Calculations on Cs5RbIn2Bi2As2 (space group Cm) with r2SCAN+rVV10 yield a density of 4.97 g/cm³, an energy above competing phases of 24 meV/atom and a cohesive energy of 2.34 eV/atom.